DFT results

rutile cell of 8 TiO2 formula units in which 1 Al and 1 Ta occupy Ti sites, lowest-energy configuration found, (110) film epitaxially strained to SnO2, space group P1, axes of the ideal rutile cell with a ≤ b
functional: PBEsol
remark: not checked against measurements; functionals give different space groups; for one orientation of the dopants
lattice parameter a: 4.609 angstrom
b: 4.609 angstrom
lattice parameter c: 3.211 angstrom
volume per f.u.: 34.01 Å^3
max(abs(α − 90°), abs(β − 90°), abs(γ − 90°)): 4.3 °

α-cristobalite SiO2 (101) with silanol number αOH = 4.9 nm⁻² (single silanols), C atom (in a molecule with no bond to the surface; bonded to 3 H and C) of intact adsorbed SiMe3(OEt), surface coverage 0.61 nm⁻²
functional: PBEsol ΔSCF on r2SCAN+rVV10 geometries
remark: its lab check passed, but had no case like this
C 1s binding energy (referenced to the vacuum level of the adsorbate-free surface, calibrated to one measured line): 290.47 eV

gaseous trimethoxo(pentamethylcyclopentadienyl)titanium (Ti(C5Me5)(OMe)3), C atom (bonded to 3 C and Ti; one of 5 alike), free gas-phase molecule
functional: HSE06 ΔSCF on r2SCAN+rVV10 geometries
EB(C 1s) (E_vac = 0, calibrated to one experimental line): 289.73 eV
carbon 1s core-electron binding energy shift (ΔCEBE) from C bonded to 4 H in gaseous CH4: -1.11 eV

Si(110) surface with all other surface sites capped by H, reaction GeH3Cl(g) → GeH3* + Cl* (dissociative adsorption) at two bonded surface atoms (bare Si and bare Si), periodic surface cell, 1.25 nm²
functional: rev-vdW-DF2//r2SCAN+rVV10
remark: not checked against measurements
reactant adsorption energy (negative if bound): -0.50 eV
overall reaction energy, from the separated reactants to the product: -2.58 eV

the aqueous cleavage of the Si-Si bond of SiH-Si under the dimer of a nine-atom cage cut from Si(100) and capped with H (a cluster model of silicon) by water, 3 further explicit waters, in pure water, an alternative to the lowest path found, associative path
functional: r2SCAN-D4/SMD//B3LYP-D4
remark: this method missed its lab check; the vibrations don't confirm a saddle
Gibbs energy of activation at 25 °C taken as the largest increase from the reactants or any preceding minimum: 120.7 kJ/mol

Rh on Zr's site in amorphous ZrB2, mean over sites
functional: r2SCAN
remark: not checked against measurements; a learned potential made the glass; sites were chosen for an easy hop of the host's atom
hopping barrier to a neighbouring vacant Zr site: 1.25 eV

gas-phase dissociative ionization e⁻ + AlCpH2 → AlH2⁺ + Cp + 2 e⁻
functional: r2SCAN-D4//ωB97X-D3(BJ)
remark: not checked against measurements
thermochemical threshold at 0 K: 10.53 eV

substrate-free film of 10 cation planes cut parallel to (110) from a halite-type MgO crystal (Fm-3m), bare slab subjected to a biaxial strain of +2%
functional: r2SCAN+rVV10
remark: not checked against measurements
tension-positive in-plane stress of the strain-matched bulk in the direction of the 3.02 Å cell edge: 8.53 GPa
σ22 for bulk material strained to match the film (axis 2 in-plane and perpendicular to the 3.02 Å cell edge, tension positive): 6.94 GPa
magnitude of the in-plane shear component of the bulk stress tensor at the same strain (x along the 3.02 Å cell vector): 0.00 GPa
surface stress component parallel to the 3.02 Å lattice vector (positive = tensile): -5.22 N/m
surface stress perpendicular to the 3.02 Å cell edge (tensile positive): 6.35 N/m
shear surface stress abs(f12) (axis 1 along the 3.02 Å lattice vector): 0.00 N/m

CH3CHO adsorbed on Cu(111)
functional: detailed balance with unit sticking on optB88-vdW//rev-vdW-DF2
remark: the same calculation in rev-vdW-DF2 missed its lab check on binding energies
log10 of the thermal desorption rate constant k_des in s⁻¹ at 200 °C: 12.0
log10 of the thermal desorption rate constant k_des in s⁻¹ at 300 °C: 12.5
log10 of the thermal desorption rate constant k_des in s⁻¹ at 400 °C: 12.9

RhCl(PF3)2 + Zn(C2H5)2 → Rh(C2H5)(PF3)2 + Zn(C2H5)Cl (gas-phase ligand exchange)
functional: r2SCAN-D4//ωB97X-D3(BJ)
remark: not checked against measurements
singlet TS enthalpy relative to isolated reactants (T = 298 K): -73.4 kJ/mol

free pair of neutral zinc and cadmium atoms, lowest electronic state found, head-on collision, vs. center-of-mass energy
functional: scalar-relativistic Hartree-Fock
remark: not checked against measurements
classical turning point at 1 eV: 2.480 angstrom
classical turning point at 3 eV: 2.069 angstrom
classical turning point at 10 eV: 1.690 angstrom
classical turning point at 30 eV: 1.396 angstrom
classical turning point at 100 eV: 1.118 angstrom
classical turning point at 300 eV: 0.867 angstrom

hydroxylated monoclinic HfO2(-111) surface (2.3 terminal OH/nm², 2.3 bridging OH/nm²), C atom (bonded to 3 H and N; one of 8 alike) of intact adsorbed Zr(NMe2)4, surface coverage 0.76 nm⁻²
functional: r2SCAN on r2SCAN+rVV10 geometries
remark: at best metastable, as a reacted form is lower
C Bader charge (ground state): 0.32 e
Bader charge on C in the core-hole state, including the charge of the hole: -0.80 e
gain in QTAIM electron population of the adsorbate due to the core hole (exaggerates the charge transfer): 0.15
range of initial-state C 1s core-level shifts among like atoms (max − min): 0.89 eV